Simulation summary

amorphous In-Zn oxide (In:Zn = 1:1), O atom (neighbours Zn at 2.06 Å (which has 4 O), Zn at 2.07 Å (5 O), In at 2.07 Å (5 O), In at 2.19 Å (5 O); 2.52 Å from the defect) at an O vacancy (charge +2; the missing O was bonded to 3 In and 1 Zn; nearest metals Zn at 2.1 Å, In at 2.4 Å, In at 2.6 Å, In at 2.7 Å and Zn at 2.8 Å), 1 eV broadening, energy scale calibrated to ZnO's measured peak / r2SCAN with a full core hole (remark: such values missed their lab check; a learned potential made the glass) / O K-edge absorption threshold (taken at a cross-section of 0.25 Mb) 531.66 eV / centroid energy of the O K-edge absorption spectrum between 528 and 548 eV 538.48 eV / energy of the 1st of 4 peaks in the oxygen K-edge X-ray absorption spectrum 534.6 eV / E_peak (O K-edge XAS, 2nd of 4 peaks) 538.5 eV / E_peak (O K-edge absorption, peak 3 of 4) 542.5 eV / 4th peak energy in O K-XANES (of 4 peaks) 546.3 eV
amorphous In-Ga-Zn oxide (In:Ga:Zn = 1:2:1), O atom (of a hydroxyl; neighbours Zn at 2.03 Å (which has 4 O), In at 2.14 Å (6 O), In at 2.44 Å (6 O); H at 0.973 Å; 0.97 Å from the defect) at interstitial H (charge +1; as a hydroxyl; nearest metals Zn at 2.4 Å, In at 2.6 Å, In at 2.6 Å, Ga at 2.9 Å and Ga at 3.0 Å), 1 eV broadening, energy scale calibrated to ZnO's measured peak / r2SCAN with half a core hole (remark: such values missed their lab check; a learned potential made the glass) / O K-edge absorption threshold (taken at a cross-section of 0.25 Mb) 533.47 eV / centroid energy of the O K-edge absorption spectrum between 528 and 548 eV 540.08 eV / energy of the 1st of 3 peaks in the oxygen K-edge X-ray absorption spectrum 537.7 eV / E_peak (O K-edge XAS, 2nd of 3 peaks) 540.7 eV / E_peak (O K-edge absorption, peak 3 of 3) 542.3 eV